DFT results

Q: What does r²SCAN+U+rVV10 shifted to the HSE06 gap give for V3OF11 (P1)?
A: The static refractive index n(0) is 1.77, the high-frequency dielectric constant ε∞ is 3.13, the n at 589 nm is 1.82, the optical anisotropy Δn in the long-wavelength limit is 0.245, the birefringence value (Δn) at λ = 589 nm is 0.257 and the Abbe number Vd is 19.

Q: What does r²SCAN+rVV10 shifted to the HSE06 gap give for PbInBr3 (P21/m)?
A: The static refractive index n(0) is 2.28, the high-frequency dielectric constant ε∞ is 5.21, the n at 589 nm is 2.45, the optical anisotropy Δn in the long-wavelength limit is 0.082, the birefringence value (Δn) at λ = 589 nm is 0.105 and the direct absorption edge (α = 1 μm⁻¹) is 2.76 eV.

Q: What does r²SCAN shifted to the HSE06 gap give for cesium copper aluminum fluoride (CsCuAlF6) (Pnma)?
A: The static refractive index n(0) is 1.45, the high-frequency dielectric constant ε∞ is 2.11, the n at 589 nm is 1.46, the optical anisotropy Δn in the long-wavelength limit is 0.038, the birefringence value (Δn) at λ = 589 nm is 0.042 and the Abbe number Vd is 89.

Q: What does r²SCAN shifted to the HSE06 gap give for sodium actinium tungsten oxide (NaAcW2O8) (I-4)?
A: The static refractive index n(0) is 1.93, the high-frequency dielectric constant ε∞ is 3.73, the n at 589 nm is 1.97, the optical anisotropy Δn in the long-wavelength limit is 0.033, the birefringence value (Δn) at λ = 589 nm is 0.035 and the Abbe number Vd is 39.